Computed values

| Compound | Space group | Theory | Calculated band gap E_g [eV] |
|---|---|---|---|
| hexagonal CsScTeSe | P6₃mc | r2SCAN+rVV10 | 1.15 |